Calculated properties

GGA-PBEsol predicts that Zn3SSe2 (P3m1) (-0.5% uniaxial strain along [1-100]) has a lattice parameter a of 3.908 angstrom, a lattice parameter c of 9.619 angstrom, a volumetric mass density of 5.022 g/cm³, a mean NN distance of 2.376 angstrom, a shortest bond length from Zn to its first coordination sphere of 2.320 angstrom and a largest Zn–ligand distance in the first coordination shell of 2.444 angstrom.